First-principles data

According to DFT (r2SCAN), an O atom (bonded to 2 In and 1 Ga at 1.82 to 2.16 Å) (the higher in coupling of 2 such) in a-InGaZnO₄ cooled at a rate of 3 × 10¹² K/s (quenched sample no. 2, free of defects) (remark: such values missed their lab check; a learned potential made the glass) has a ¹⁷O quadrupolar coupling constant C_Q of 5.30 MHz and a quadrupolar asymmetry of 0.52.